An S atom (bonded to 6 F) of intact adsorbed SF6 on clean (001) face of HfO₂ in the monoclinic phase (0.95 nm⁻² coverage) was studied in r2SCAN+rVV10 (remark: the surface is metastable, as it has a lower form), where its smallest bond length d(S–F) equals 1.56 Å, its max. S-F bond distance equals 1.64 Å and its vertical distance above the highest heavy atom of the adsorbate-free surface equals 2.6 Å.